DFT results

Formula, Case, Method, Remark, Average Mo–Ru bond length between deposited atoms and the substrate [Å]
bcc Mo(211) under a thin melt-quenched Ru layer, "layer of 33 atoms per nm², mean of 2 samples, 146 Å² surface cell", r²SCAN, a learned potential made the layer; the samples are probably one ordered structure, 2.82